Simulation summary

crystal  space group  system  functional  specific surface energy [J m⁻²]
AgCuZnSnTe4  I-4  (211) surface  r2SCAN+rVV10  0.50
Y2Ga  Pnma  (012) surface  r2SCAN+rVV10  1.30